Zn₄CuSc₅ in P4/mmm, #123, v(Sc) (q = 0) (site 3 of 3), 40 atoms per supercell, pure elements as reference by DFT-r2SCAN → defect formation enthalpy ΔHf 2.08 eV
VZr₂Se₆ in R-3, #148 by r2SCAN+D3(BJ) → a-axis length 6.368 Å, unit cell dimension c 18.26 Å, ρ 5.494 g/cc, mean NN distance 2.584 Å, mean layer spacing 6.087 Å
Al₅Ga₃P₅As₃ in Cm, #8, Si(Al) (site 2 of 5), 20% Si substitution by DFT-HSE06 (remark: doubtful) → theoretical largest energy gap near the Fermi level 1.237 eV
Rh₃W in P6₃/mmc, #194, As(Rh), 1-in-18 replacement by BEEF-vdW → electronic density of states near the Fermi level (within about 0.4 eV) 0.833 states/eV per atom
In₂PdSr₂(001) surface in C2/m, #12, 11.0 Å thin film by DFT-HSE06 → electron work function 3.09 eV
Ga₄CuIr₂Sr in R-3m, #166 by PET-OMat-S (machine-learned potential) → Hill-averaged shear modulus GH 24.34 GPa, Young's modulus E in the Hill approximation 66.01 GPa, C11 161.0 GPa, C12 82.88 GPa, C13 43.29 GPa, C33 83.95 GPa
AlPtRh₂ in I-4m2, #119, Pb(Al), 1-in-8 replacement by BEEF-vdW (remark: doubtful: it includes the strain energy of another functional's geometry) → substitution energy E_sub 2.50 eV
In₂Sb₄Se₄Te₅ in Cm, #8, 2D slab, 1 ML by PBEsol+D3(BJ) (remark: doubtful) → electron affinity 4.62 eV
Cu3Au-type Cu₃Pd, Mg(Pd), 1-in-8 replacement by BEEF-vdW (remark: doubtful) → electronic density of states near the Fermi level (within about 0.4 eV) 0.298 states/eV per atom
TeSeF in P-1, #2, 2D slab, 1 ML by rVV10 (remark: doubtful) → electron work function 5.54 eV
Pt₄Th₃ in R-3, #148 by DFT-PBEsol → C33 197.5 GPa, C44 35.12 GPa, Poisson's ratio (Hill) 0.405
ZnAg₂GeSe₃Te in Amm2, #38 by SCAN+rVV10 (remark: doubtful: it includes the strain energy of another functional's geometry) → heat of formation -0.21 eV atom⁻¹
Ag₂Pt₄Se₃S₃ in P3m1, #156 by PET-OMat-S+D3(BJ) (machine-learned potential) → Hill-averaged shear modulus GH 25.88 GPa, Young's modulus E in the Hill approximation 69.95 GPa, ω_max(Γ) of the simulation cell 333.3 1/cm, ΔH_mix relative to Pt₂AgSe₃ (P-3m1) and Pt₂AgS₃ (P-3m1) 6.954 meV per atom, Poisson's ratio (Hill) 0.351, longitudinal wave speed cL in a polycrystal 3.404 km s⁻¹
BiZnCu in Cmcm, #63, 2D slab, 2-layer slab by r2SCAN+D3(BJ) → mean NN distance 2.637 Å, thickness between the outermost atoms 16.14 Å, mean layer spacing 9.674 Å
Cr3Si-type PtTi₃, Co(Pt), 1-in-8 replacement by SevenNet-0 (machine-learned potential) → substitution energy E_sub 2.00 eV
TaYN₂(11-20) surface in P6₃/mmc, #194, 7.9 Å thin film by vdW-DF3-opt1 → electron work function 3.40 eV
CoFe₂Mn₂ in I4/mmm, #139, Mg(Mn), 1-in-10 replacement by DFT-PBEsol → electronic density of states near the Fermi level (within about 0.4 eV) 1.167 states/eV per atom, near-EF spin polarization 14.83 %, total spin magnetic moment of the cell 40.66 μ_B, highest spin moment of any atom 2.576 μ_B
Ti₃SiC in Cmcm, #63, Mo(Ti) (14-fold site), 1-in-18 replacement by N12 → electronic density of states near the Fermi level (within about 0.4 eV) 0.609 states/eV per atom
Cu₄RhTi in F-43m, #216, Hf(Ti), 1-in-4 replacement by N12 → electronic density of states near the Fermi level (within about 0.4 eV) 0.640 states/eV per atom
In₂CdGeN₄ in I-42m, #121 by DFT-r2SCAN → volume 14.4 Å³ per atom
Zn₅S₂SeTe₂ in R3m, #160 by DFT-HSE06 → theoretical bandgap 1.28 eV
η-Fe₅Si₃, In(Fe) (15-fold site), 1-in-20 replacement by DFT-PBEsol → substitution energy E_sub 1.79 eV
Au₂Pd(11-20) surface in R-3m, #166, 5.7 Å thin film by DFT (LDA) (remark: doubtful) → electron work function 5.29 eV
Ni₆Ti₇ in R-3m, #166 by MEAM (force field) → lowest zone-centre optic mode frequency (negative when imaginary) 66.46 1/cm
Ga2Al3BAs6 in Pm, neutral Al vacancy (site 2 of 3), 24-atom cell by MS-PBEl → theoretical largest energy gap near the Fermi level 0.498 eV, theoretical highest occupied to lowest unoccupied eigenvalue gap 0.000 eV
CoRuY₂(110) surface in Fm-3m, #225, 9.4 Å thin film by DFT-PBEsol → mean NN distance 2.753 Å, slab thickness between the outermost nuclei 7.184 Å, minimum distance between any two atoms 2.671 Å
Zn₄Au₃Ba₂Ge in P-4m2, #115, Auᵢ (q = 0), calculated in a cell of 30 atoms by DFT-PBEsol → electronic density of states near the Fermi level (within about 0.4 eV) 0.430 states/eV per atom
ZnCu₂O₄ in I4₁/amd, #141, Ga(Zn), 1-in-4 replacement by DFT-HSE06 (remark: not the ground state) → theoretical largest energy gap near the Fermi level 1.210 eV, theoretical highest occupied to lowest unoccupied eigenvalue gap 0.000 eV, total spin magnetic moment of the cell 15 μ_B, highest spin moment of any atom 0.982 μ_B
In5GaP5Sb in Pmm2, neutral In vacancy (site 5 of 5), 24-atom cell by DFT-r2SCAN (remark: doubtful: the moment doesn't fit the electron count, so bands are partly filled on this k-mesh) → total spin magnetic moment of the cell 1.221 μ_B, highest spin moment of any atom 0.377 μ_B
ScAg11O18 in P1 by AM05 → theoretical largest energy gap near the Fermi level 0.435 eV, theoretical highest occupied to lowest unoccupied eigenvalue gap 0.435 eV
OsRu₂P₁₂ in P1, #1 by PET-OMAD-S (machine-learned potential) → volume 15.4 Å³ per atom
ordered Hf₀.₂Ti₀.₈N(110) surface in I4/mmm, #139, 8.6 Å thin film by DFT-PBEsol → electron work function 2.65 eV